{"formula": "WMn2Si", "sg": "P4/mmm", "case": "Ga_Si center, 1/8 substitution", "xc": "r2SCAN+rVV10", "energy of substitution [eV]": 0.92}